DFT results

Compound; System; Functional; Remark; Energy of segregation from the most favourable site in bulk CuAl2 (negative if exothermic) [eV]
asymmetric (-5 -3 4)/(-3 2 1) grain boundary (misorientation 31°) in θ-CuAl2 decorated with C interstitials; site ranked 50 of 95 from the most stable by a learned potential, 0.91 solute atoms per nm²; RPBE; not checked against measurements; 0.33